The reaction O-H* + Si2Cl6 → O-Si(SiCl3)Cl2* + HCl (first ligand exchange; SiCl3 = trichlorosilyl) on wurtzite ZnO(10-10), hydroxylated with 3.0 nm⁻² terminal OH, 3.0 nm⁻² bridging OH and 3.0 nm⁻² H<sub>2</sub>O (1.34 nm² cell) was studied in r2SCAN+rVV10 (remark: this method missed its lab check on barriers; a barrierless path may exist; a lower path may exist), where its transition-state energy (relative to the separated reactants) equals -0.33 eV, its reverse barrier (from an intermediate) equals 0.97 eV and its overall barrier (largest rise from any state to a later one, desorption included) equals 0.40 eV.